Computed values

| Crystal | Space group | Method | Result |
|---|---|---|---|
| MnFe₅ | Cmmm | r²SCAN | manganese 3d density of states at the Fermi energy per eV per manganese atom 0.65; iron 3d density of states at the Fermi energy per eV per iron atom 0.66 |
| KCuCl₂F | I4/mcm | r²SCAN | in-plane electron effective mass m*ab 5.9 m_0; effective mass of electrons along the crystallographic c axis 1.2 m_0 |